DFT results

Task: estimate the r2SCAN+rVV10 result for CHF3 adsorbed on chlorinated m-HfO2(-111) (2.3 nm⁻² terminal Cl, 6.9 nm⁻² bridging Cl) (not dissociated, surface concentration 0.76E14 cm-2).
Answer: shortest nonbonded distance from adsorbate H to surface Cl 2.87 Å, largest change in C-F bond length on adsorption 0.009 Å and largest change in C-H bond length on adsorption -0.002 Å

Q: What does r2SCAN+rVV10 give for EtOH adsorbed on β-Si3N4(0001) with 6.0 Cl and 6.0 NH per nm² (coverage 0.67 per nm², intact) (remark: at best metastable, as a reacted form is lower in r2SCAN+rVV10)?
A: The shortest nonbonded distance from adsorbate H to surface Cl is 2.68 Å.

Q: What does r2SCAN+rVV10 give for CoCp(CO)2 adsorbed on Si(111), with one Cl on each top Si atom (not dissociated, surface concentration 0.87E14 cm-2)?
A: The shortest nonbonded distance from adsorbate H to surface Cl is 2.95 Å, the largest change in C-C bond length on adsorption is -0.037 Å and the largest change in Co-C bond length on adsorption is 0.037 Å.

Q: What does r2SCAN+rVV10 give for RuCp2 adsorbed on Cu(100), with half a layer of Cl in fourfold hollows (c(2×2)) (coverage 0.99 per nm², intact)?
A: The shortest nonbonded distance from adsorbate H to surface Cl is 2.88 Å.